Simulation summary

At the r²SCAN+rVV10 level, BaAg (space group Pnma, No. 62) shows a bulk modulus of 25 GPa.
At the HSE06 hybrid DFT level, Ba3In2O5F2 (space group I4/mmm, No. 139) shows a calculated least direct gap of 4.31 eV, a density of 6.29 g/cm³ and an energy above competing phases of 16 meV/atom.
According to r2SCAN meta-GGA, KSrNb2O6 (space group P4/mmm, No. 123) has an energy above competing phases of -11 meV/atom and a states at Fermi level of 0.19 per eV per atom.
According to r2SCAN meta-GGA, Tb5AsSe5 (space group C2/m) has a density of 7.29 g/cm³, an energy above competing phases of -10 meV/atom and a states at Fermi level of 0.27 per eV per atom.